DFT results

stack of α-In2Se3-type In2S3 (fourfold side up), α-In2Se3-type In2S3 (fourfold side down) and α-In2Se3-type In2S3 (fourfold side up) (bottom to top) in AcBbA BcCaB CbAaC stacking, sites lettered from the bottom, anions in capitals by HSE06 on r²SCAN+rVV10 geometries (remark: not checked against measurements) -> layer 2 character of the conduction-band minimum (bottom layer = 1) 49 %, layer 3 character of the conduction-band minimum (bottom layer = 1) 10 %
free-standing wurtzite (P6_3mc) AlN(112̄0) slab with 10 cation layers, with 1 HCl taken up on each face per 27 Å² cell by one-shot HSE06 on r²SCAN+rVV10 orbitals and geometries (remark: not checked against measurements; sensitive to the arrangement of H; the k-mesh can miss a band edge) -> bulk-referenced electron affinity (average of the two surfaces) 2.67 eV
regular Si-Si bond with added H near the interface of SiO2 on Si(001), 0.2 Å into the amorphous SiO2 from interface 2 by TASK (remark: one site in one model; shallow levels aren't counted; the passivant doesn't stay bonded at the defect; the defect moves or rebonds away from this site) -> stable charge state at the Si VBM 1 e, q(EF = EC), Si -1 e
gas-phase reaction BiCl2(SMe) → BiCl2 + SMe by a collision-limit estimate on ωB97M-V//PBE0-D3(BJ) (remark: not checked against measurements) -> upper-bound log10 k(p→∞) at 200 °C, with k in s⁻¹ -4.7, upper-bound log10 k(p→∞) at 300 °C, with k in s⁻¹ -0.6, upper-bound log10 k(p→∞) at 400 °C, with k in s⁻¹ 2.2
Al(CH₂CHCH₂)(N(CH₃)₂)2 adsorbed at the CoAl(110) facet with mixed aluminum and cobalt termination by detailed balance with unit sticking on r²SCAN+rVV10//rev-vdW-DF2 (remark: the same calculation in rev-vdW-DF2 missed its lab check on binding energies; the program warned about an electronic state; the slab's lower magnetic state isn't used) -> base-10 logarithm of the desorption rate constant in s⁻¹ at 200 °C -16.1, base-10 logarithm of the desorption rate constant in s⁻¹ at 300 °C -9.3, base-10 logarithm of the desorption rate constant in s⁻¹ at 400 °C -4.7
first saddle point along the path for aqueous-phase Si–N cleavage by NH₂O⁻ in a Si(NHSiH₃)₂(OH)–NHSiH₃ cluster representing silicon nitride, 3 further explicit waters, etchant at 1 mol/L, associative path; at this point: Si-O forms by ωB97M-V/SMD//B3LYP-D4 -> Wiberg bond order (WBO) of the silicon–nitrogen bond to the leaving group 0.76, partial charge on the central Si from IAO population analysis 1.74 e, IAO charge q(N) of the leaving atom -1.18 e, Wiberg index for the partially formed Si-O bond 0.17
wurtzite ZnO co-doped with Na (4.17% of cation sites) and In (4.17% of cation sites), stress-free, one quasi-random Zn44Na2In2O48 cell, single domain by GGA-PBEsol (remark: not checked against measurements) -> elastic constant C11 191 GPa, elastic constant C12 117 GPa, elastic constant C13 104 GPa, elastic constant C33 194 GPa, elastic constant C44 34 GPa
a-HfO₂ with an OH site density of 6.7 sites/nm², reaction OH* + benzotriazole → C6H4N3* + H2O, 1.19 nm² cell by optB88-vdW//r²SCAN+rVV10 (remark: not checked against measurements; one patch of a glass that a learned potential made) -> E(separated products) − E(separated reactants), with the surface annealed -0.27 eV
Si, In–C defect pair (In_Si–C_Si), charge -1, C3v symmetry, local vibrational mode: the highest of 2, 2-fold degenerate by RPBE at r²SCAN's lattice -> harmonic wavenumber for a supercell of 64 lattice sites with single-k-point sampling 666 1/cm
Sc3MgRu2 (P4/mmm), r2SCAN structure by LAK + Boltzmann transport with a constant mean free path (remark: the same calculation in r2SCAN missed its lab check) -> apparent carrier concentration from the magnitude of the mean Hall coefficient at 295 K 1.99 ×10²² cm⁻³, Hall mobility per nm of mean free path at 295 K 2.47 cm²/(V s)
vacant O site at the (100)-oriented 180° domain wall in tetragonal-phase PbTiO₃, with a and b clamped to SrTiO3, charge +2, defect at (0.5, 0.5, 0) of the non-polar parent's cell, one defect per 145 Å² of wall, wall moving held flat by r²SCAN on r²SCAN+rVV10 geometries (remark: not checked against measurements) -> domain-wall motion barrier without the defect, for the same wall area 0.783 eV
the aqueous conversion of [Pb(C6H5O7)(H2O)2]⁻ (roughly square pyramidal, singlet, ligand bound by 1 alcohol OH and 2 carboxyl O, protonated at coordinated alcohol O) to [Pb(C6H5O7)]⁻ (trigonal pyramidal, singlet, ligand bound by 1 alcohol OH and 2 carboxyl O, protonated at coordinated alcohol O), balanced by liquid water; ligand, in any protonation state: citrate by r²SCAN-D4/SMD//B3LYP-D4 with no outer waters (remark: not checked against measurements) -> standard Gibbs energy change (ΔG°, 25 °C) -1.8 kJ mol⁻¹
aqueous etch step in which H2O cleaves the Si-Si bond of SiH(GeH₃)₂-SiH₃ (cluster model of SiGe), 3 further explicit waters, in pure water, direct path with no adduct by PBE0-D3(BJ)/SMD//B3LYP-D4 (remark: this method missed its lab check) -> ΔG(separated reactants → reactant complex) at 25 °C 19.1 kJ mol⁻¹, G_TS1 − ΣG(isolated reactants) at 25 °C (forming Si–O and breaking Si–Si with H transfer) 144.0 kJ mol⁻¹, Gibbs energy with respect to the infinitely separated reactants of the intermediate with the bond cleaved and a new group attached to the centre at 25 °C 127.8 kJ mol⁻¹, Gibbs energy ΔG of the post-reactive complex relative to the reactants at infinite separation (25 °C) -19.1 kJ mol⁻¹
Rh(η4-C4H6)Cp/purge/CH₃CH₂OH/purge sequence for thermal ALD of Rh on Rh(111), doses: 10 Pa for 2 s then 100 Pa for 10 s, with 5 s purges by a mean-field microkinetic model on r²SCAN+rVV10//rev-vdW-DF2 (worse than guessing on published processes) (remark: this model missed its lab check; the precursor already loosens a ligand as it lands; the model has no sink for the precursor's carbon, so any that stays limits growth; the slab's lower magnetic state isn't used; no growth of Rh, with solid C favoured; that may be false, as this functional puts deposition too far uphill) -> net growth per cycle (GPC) of Rh at 100 °C 0.00 atoms/nm², net growth per cycle (GPC) of Rh at 200 °C 0.00 atoms/nm², net growth per cycle (GPC) of Rh at 300 °C 0.00 atoms/nm²
hydroxylated wurtzite ZnO(0001), with 5.6 bridging OH per nm², O atom (in HOZn; bonded to H and Zn, and to Zn of the surface; accepting an H bond from O) of the adsorbed product of the step O-ZnEt* + H2O → O-Zn(OH)* + C2H6 (earlier: ZnEt2 binds at O-H and loses Et as C2H6), coverage 0.92 per nm² by r²SCAN+rVV10 (remark: the slab has an unscreened polarization field; the product may have lower forms) -> internuclear distance of the oxygen-hydrogen bond 0.97 Å, internuclear distance of the oxygen-zinc bond 1.95 Å, interatomic distance of the O-Zn bond (adsorbate to substrate) 2.04 Å, accepted H-bond length (H···acceptor, O donor) 2.17 Å, Δz above the uppermost heavy atom of the adsorbate-free surface 0.7 Å
TaC (Fm3̄m), randomly placed Cl atoms on C sites, 5.8 per 100 lattice sites, or 12% of the C sites by r²SCAN on PBEsol geometries -> g(EF), electronic density of states per atom at the Fermi level 0.32 states/(eV atom)
Si-Si bond cleavage in Si(OH)₃-SiH₃ (a cluster model of silicon) by F⁻ in aqueous solution, 3 further explicit waters, etchant at 1 mol/L, associative path by LC-ωPBE-D3(BJ)/SMD//B3LYP-D4 (remark: this method missed its lab check; the change with temperature is unreliable) -> log10 of the pseudo-first-order Eyring rate constant per bond in s⁻¹ at 80 °C and 1 mol/L etchant 0.7
the aqueous cleavage of the Ge-H bond of Ge(GeH3)2(SiH3)-H (a cluster model of SiGe) by OH⁻, 3 further explicit waters, etchant at 1 mol/L, an alternative to the lowest path found, direct path with no adduct by ωB97M-V/SMD//B3LYP-D4 (remark: this method missed its lab check; ωB97M-V's barriers for Ge and SiGe are far above those from measured etch rates) -> largest free energy barrier at 25 °C measured from the reactants or any preceding minimum 135.5 kJ mol⁻¹
a bilayer of WSSe (S-W-Se from the bottom) on WSe2 in AbA CaC stacking, sites lettered from the bottom, anions in capitals, strained to a common lattice by r²SCAN+rVV10 (remark: not checked against measurements) -> calculated Eg 0.96 eV
the gas-phase ion-pair formation e⁻ + SiHClI2 → SiHI2⁺ + Cl⁻ + e⁻ by ωB97M-V//ωB97X-D3(BJ) (remark: not checked against measurements) -> thermodynamic threshold (T = 0 K) 8.28 eV
the gas-phase dissociative ionization e⁻ + InH(NH2)2 → In(NH2)2 + H⁺ + 2 e⁻ by ωB97M-V//ωB97X-D3(BJ) (remark: not checked against measurements) -> thermodynamic threshold (T = 0 K) 16.53 eV
elementary step cyclo[CH₂CH₂CH₂CH₂CH₂]* → cyclo[CH₂CH₂CH₂CH₂CH]* + H* on the N/Ti-terminated TiN(100) surface by RPBE//rev-vdW-DF2 (remark: the reactant is unbound in this method, so this means little) -> intrinsic activation energy of the surface step, from the adsorbed reactant 1.68 eV
Mo(110) with 3.6 Cl per nm² on its terrace, etch step *MoCl3 + *Cl → MoCl4(g) (the Mo is an adatom, and takes Cl from the terrace), 1.12 nm² cell by transition-state theory on rev-vdW-DF2//r²SCAN+rVV10 (remark: not checked against measurements; the products lie above the transition state) -> log10 of the rate constant for crossing the barrier (in s⁻¹) at 25 °C 4.3, log10 of the rate constant for crossing the barrier (in s⁻¹) at 250 °C 8.2, log10 of the rate constant for crossing the barrier (in s⁻¹) at 600 °C 10.2
clean Cu(111), reaction Hf(NEtMe)4 → Hf(NEtMe)3* + NEtMe* (Hf(NEtMe)4 = tetrakis(ethylmethylamido)hafnium) at a full inhibitor layer of butanethiol (bound by BuSH → C4H9S* + ½ H2; 6.1 per nm²), 1.48 nm² cell by optB88-vdW//r²SCAN+rVV10 (remark: not checked against measurements; a product has no bond to the surface, and might desorb; a surface atom is drawn up, over an unknown barrier; includes a rearrangement of the surface) -> reaction energy to the adsorbed products, relative to the separated reactants 0.75 eV